Compound  Case  Functional  Remark  Result
grain-boundary diffusion of O in the fcc Cu Σ5 (001) twist boundary  -  GGA-PBEsol  the same calculation in r2SCAN missed its lab check  energy barrier for interstitial oxygen migration parallel to [310] 0.26 eV; energy barrier for interstitial oxygen migration parallel to [-130] 0.25 eV
a-Al3O3N  reaction Al-O + HCl → Al-Cl + H-O of one molecule with one Al-O bond, at one 1.95 Å bond picked for a low transition state, with the attacked Al bonded to 4 O and 1 N, and the leaving O to 3 Al at angles of 109° and 138° to the bond, before the molecule comes  r2SCAN+rVV10  a learned potential made the glass  Bader charge on the attacked Al atom 2.50 e; atoms-in-molecules (AIM) net charge of the leaving oxygen -1.67 e
bilayer of WSiGeN4 (N-Si-N-W-N-Ge-N from the bottom) on WSi2N4 in AbBcBbA BaAcAaB stacking  sites labeled bottom to top, uppercase for anions and lowercase for cations, strained to the same lattice parameter  optB86b-vdW  not checked against measurements  valence-band maximum (VBM) vs. vacuum above the slab -5.732 eV; conduction band edge with respect to the vacuum level above the slab -3.906 eV
AlCl3 on Al-terminated γ-TiAl(110) with 17.5 F nm⁻² preadsorbed  surface cell area 1.37 nm²  rev-vdW-DF2  the surface itself rearranges; an adsorbed state may be short-lived; the layer has a lower arrangement that the search missed; the search may have missed a lower arrangement of the layer; may include a further rebuilding of the surface  sum of net atomic Bader charges over the adsorbate 0.06 e; ΔWF on adsorption 0.33 eV; upper end of the adsorbate's harmonic vibrational spectrum 598 cm⁻¹